Computed values

1. Sr2CaI6 (C2/m), sheet, 1 layer: DFT (LDA) (remark: doubtful: it includes the strain energy of another functional's geometry) E_f -2.0 eV/atom